First-principles data

At the r²SCAN+SOC level, K₂TiCl₆ in P3̄m1 shows an energy of formation of -2.1 eV per atom. In the lab, K2TiCl6 (Fm-3m) shows a formation enthalpy of -1747 kJ/mol. At the PBEsol level, ZnHgIn₂F₁₀ in P1̄ shows an energy of formation of -2.2 eV per atom. At the rSCAN level, NaLiTiF₆ in P312 (remark: doubtful: it includes the strain energy of another functional's geometry) shows an energy of formation of -3.5 eV per atom. According to MACE-MPA-0 (machine-learned potential), K2CdSiO4 in I-4 (remark: doubtful: it relaxed to a cell whose proportions differ from the given one's by over 8%) has an energy of formation of -2.1 eV per atom. According to r²SCAN, Ti₂Al₃ in C2/m has an energy of formation of -0.4 eV per atom. According to PBEsol, La₅YAu₄Zn₂ in I4mm has an energy of formation of -0.6 eV per atom. According to r²SCAN, GaAlNP in Cc has an energy of formation of -0.7 eV per atom. According to r²SCAN, Mg₃HfZr₅N₃ in Cm has an energy of formation of -1.0 eV per atom. According to N12, Zn₄SnGeO₈ in C2/m has an energy of formation of -1.5 eV per atom. At the SCAN+rVV10 level, SO₂ in Aea2 shows an energy of formation of -1.2 eV per atom. At the r²SCAN level, TaHf3C4 in Pm-3m shows an energy of formation of -1.1 eV per atom. According to r²SCAN, CsRbK₄Te₂H₂ in I4/mmm has an energy of formation of -0.8 eV per atom.